Calculated properties

We ran DFT-HSE06 on GaAl2P3 (I-4m2) (at 2 GPa) and found that its theoretical minimum direct energy gap is 2.612 eV.
We ran PET-OMAD-S+D3(BJ) (machine-learned potential) on Al5As2Sb3 (I-4m2) and found that its shear modulus (VRH average) is 30.89 GPa, its VRH-averaged elastic modulus E is 79.24 GPa, its elastic stiffness constant C11 is 107.2 GPa, its elastic stiffness constant C12 is 27.60 GPa, its elastic stiffness constant C13 is 47.43 GPa and its elastic stiffness constant C33 is 87.72 GPa.
When CaLa2Ir (No. 160) is calculated with DFT-r2SCAN, the softest optical mode frequency at q = 0 (negative if unstable) is 49.98 cm⁻¹.
We ran LDA+U on SrMoSe4 (I41/a) (remark: without LO-TO splitting) and found that its highest phonon wavenumber at q = 0 (without LO–TO splitting) is 352 cm⁻¹.
We ran DFT-PBEsol on MAX-phase Zr2InN and found that its volume per atom is 17.0 A^3/atom.
We ran PBEsol+D3(BJ) on F (No. 87) (at 2 GPa) (remark: without LO-TO splitting) and found that its highest phonon wavenumber at q = 0 (without LO–TO splitting) is 921 cm⁻¹.
When W7Cu (No. 12) is calculated with AM05 (remark: doubtful: it includes the strain energy of another functional's geometry), the formation energy from the elements is 0.19 eV per atom.
When Mo3PtGeSi3 (No. 99) is calculated with DFT-HSE06, the volume per atom is 14.1 A^3/atom.
We ran DFT-HSE06 on Nb4Rh4Sn3Sb (No. 215) and found that its density of electronic states g(E) within roughly 0.4 eV on either side of the Fermi level is 0.721 states/eV per atom.
We ran DFT-PBEsol on SnPtSe4 (Imma) and found that its volume per atom is 25.0 A^3/atom.
When Na2SrPbI6 (No. 146) is calculated with MACE-MPA-0 (machine-learned potential) (remark: without LO-TO splitting), the highest phonon wavenumber at q = 0 (without LO–TO splitting) is 134 cm⁻¹.
We ran DFT-r2SCAN on Sr3Al2As3P (No. 5) (+1.2% uniaxial strain along [100]) (remark: without LO-TO splitting) and found that its highest phonon wavenumber at q = 0 (without LO–TO splitting) is 389 cm⁻¹.
We ran r2SCAN+D4 on CsCuI2 (No. 129) and found that its volume per atom is 37.9 A^3/atom.
We ran DFT-r2SCAN on Sr3Sc2O6 (No. 139) (+2.4% biaxial strain in the (001) plane) and found that its (001) out-of-plane strain is -1.499 %.
When SrSiAs2 (No. 122) is calculated with DFT-PBEsol, the average electron effective mass is 0.38 m0.
We ran DFT-PBEsol on ordered Mg0.8Zn0.2Se (No. 119) and found that its θD from the mean sound velocity is 244.5 K.
We ran DFT-HSE06 on ordered Cd0.375Hg0.25Zn0.375S (No. 156) (at 1.5 GPa) and found that its relative change in volume ΔV/V0 is -2.247 %.
When ZrTiMoN3 (No. 44) is calculated with DFT-PBEsol, the softest optical mode frequency at q = 0 (negative if unstable) is -113.7 cm⁻¹.
We ran PBEsol+D3 on Li5PS (No. 123) and found that its volume per atom is 13.5 A^3/atom.
We ran SevenNet-0+D3(BJ) (machine-learned potential) on YNbO4 (No. 13) and found that its B0 is 145 GPa.
We ran BEEF-vdW on IrNi5 (No. 65) and found that its magnetic moment is 0.63 μB per atom.
When IrBiTe (No. 29) is calculated with DFT-r2SCAN (remark: doubtful: two programs disagree under PBEsol), the average electron effective mass is 1.96 m0.
We ran DFT-r2SCAN on Ti2CoRuPt2Al2 (No. 21) and found that its formation energy from the elements is -0.91 eV per atom.
When Ga2Se2Te (I41md) (+1% uniaxial strain along [001]) is calculated with B3PW91, the theoretical minimum direct energy gap is 2.912 eV.
We ran PET-OMat-S (machine-learned potential) on CdB2PbO6 (No. 148) (+2.4% biaxial strain in the (10-10) plane) and found that its strain energy is 6.914 meV/atom and its average of the two in-plane principal stresses (tension taken as positive) is 3.766 GPa.
When Sr2TlIO6 (No. 146) is calculated with DFT-r2SCAN, the a is 6.051 Å, the unit-cell edge length c is 16.19 Å, the volumetric mass density is 5.846 g cm⁻³ and the mean nearest-neighbour distance is 2.076 Å.
When Tl2LiYI6 (No. 225) is calculated with DFT (LDA), the theoretical minimum direct energy gap is 2.161 eV.
When Sr2CN2F2 (No. 164) is calculated with DFT-HSE06, the theoretical minimum direct energy gap is 5.022 eV.
When Cu3GeN (No. 221) is calculated with DFT-HSE06 (remark: doubtful: it includes the strain energy of another functional's geometry), the formation energy from the elements is 0.48 eV per atom.
When ordered In0.6Ga0.4P0.4Sb0.6 (No. 5) (-1.6% biaxial strain in the (010) plane) is calculated with DFT-r2SCAN, the strain energy is 4.036 meV/atom and the average of the two in-plane principal stresses (tension taken as positive) is -1.443 GPa.
We ran DFT (LDA) on Y2SiS (P4/mmm) (on the lattice of Y2SiSe) and found that its density of electronic states g(E) within roughly 0.2 eV on either side of the Fermi level is 0.210 states/eV per atom and its mean Fermi velocity ⟨vF⟩ is 5.585 10⁵ m/s.
We ran DFT-PBEsol on HfSn3O8 (No. 12) and found that its shear modulus (VRH average) is 91.54 GPa, its VRH-averaged elastic modulus E is 238.3 GPa, its Hill-averaged Poisson ratio is 0.301, its aggregate compressional wave velocity VP is 6.565 km/s and its polycrystalline transverse sound velocity is 3.500 km/s.